Simulation summary

## Mg2Ag3In (space group P-3m1), (10-10) surface, 4.1 Å film
DFT (PBEsol) results
work function: 3.60 eV

## (100) PtNi3 surface (space group I4/mmm), 5.4 Å thick
r2SCAN meta-GGA results
work function: 5.04 eV

## (100) B19 MoRh surface, 11.0 Å thick
DFT (PBEsol) results
work function: 4.82 eV

## (101) PdZnIn4 surface (space group P4/mmm), 7.4 Å thick
DFT (PBEsol) results
work function: 4.08 eV

## (10-10) Hf6PtSe2 surface (space group P-62m), 19.2 Å thick
HISS results
work function: 3.88 eV

## (100) Ni3Si surface (space group I4/mmm), 8.7 Å thick
r2SCAN meta-GGA results
work function: 4.77 eV

## Zr2PtGe, film, in (010) orientation,, with a thickness of about 8 Å, orientation given in the ordered crystal's own axes
r2SCAN meta-GGA results
work function: 3.86 eV

## (10-11) Mg2In3 surface (space group R-3m), 11.5 Å thick
r2SCAN+rVV10 results
work function: 3.83 eV

## HfTiMoNi (space group P4mm), (110) surface, 9.0 Å film
vdW-DF-C09 results
work function: 3.88 eV

## ScZr3In3, film, in (0001) orientation,, thickness t ≈ 12 Å (ordered-cell indices), Al substitution at the outermost In sites
r2SCAN meta-GGA results
work function: 3.88 eV

## (100) FeCoPtNi surface (space group I-4m2), 7.3 Å thick
r2SCAN meta-GGA results
work function: 4.62 eV

## (100) Fe3Ir surface (space group Pmmn), 8.0 Å thick
DFT-LDA results
remark: doubtful
work function: 5.52 eV

## Ta4AlSi (space group I422), (100) surface, 9.3 Å film
SOGGA results
work function: 3.81 eV

## ZrPtSi (space group P63mc), (10-10) surface, 14.6 Å film
DFT (PBEsol) results
work function: 4.83 eV

## (10-10) YNiIn surface (space group P-62m), 12.7 Å thick
HSE06 hybrid DFT results
work function: 3.25 eV

## Ta4MoCr (space group P4/mmm), (110) surface, 4.5 Å film
r2SCAN meta-GGA results
work function: 4.60 eV

## (110) Gd2AgZn surface (space group P4/mmm), 5.1 Å thick
DFT (PBEsol) results
work function: 3.16 eV

## (11-20) CaIrGaAl surface (space group R3m), 17.1 Å thick
vdW-DF-cx results
work function: 3.71 eV

## (10-10) Ti3MoAl2 surface (space group P-3m1), 11.6 Å thick
r2SCAN meta-GGA results
work function: 3.98 eV

## (100) YScAs surface (space group P4/nmm), 10.2 Å thick
HSE06 hybrid DFT results
work function: 3.41 eV

## CuMoO4 (space group Cmcm), (100) surface, 8.4 Å film
DFT (PBEsol) results
work function: 6.06 eV

## (100) KScRu2O6 surface (space group Imm2), 8.4 Å thick
r2SCAN meta-GGA results
work function: 4.52 eV

## (100) Pt5Ag6 surface (space group C2/m), 9.1 Å thick
HSE12 results
remark: doubtful
work function: 5.23 eV

## CuIn2AsTe2 (space group I-4m2), (100) surface, 6.5 Å film
DFT (PBEsol) results
work function: 4.47 eV

## (11-20) La3N2S surface (space group P-3m1), 5.7 Å thick
r2SCAN+SOC results
work function: 2.10 eV

## (11-20) CoNiCuAl2 surface (space group P3m1), 7.8 Å thick
DFT (PBEsol) results
work function: 4.69 eV

## (100) SrAuZn3 surface (space group I4mm), 8.5 Å thick
r2SCAN meta-GGA results
work function: 3.37 eV

## (100) Pb5S3SeTe surface (space group Imm2), 6.4 Å thick
r2SCAN meta-GGA results
work function: 4.34 eV

## YPt2Ga, film, in (10-10) orientation,, thickness t ≈ 11 Å (ordered-cell indices), Au substitution at the outermost Pt sites
HSE06 hybrid DFT results
work function: 3.64 eV

## BiTeS2O (space group P4/nmm), (100) surface, 11.8 Å film
r2SCAN+rVV10 results
work function: 4.89 eV

## LaInO (space group P4/nmm), (100) surface, 6.1 Å film
HISS+SOC results
remark: doubtful
work function: 2.87 eV

## Mg5La6Ag (space group Cmmm), (100) surface, 8.2 Å film
HSE06 hybrid DFT results
work function: 3.16 eV